Simulation summary

MgIn2Po4 (I-4), neutral Po-on-Mg antisite, 35-atom cell, from the pure elements / PET-MAD-S 1.6 (machine-learned potential) / E_form: 2.41 eV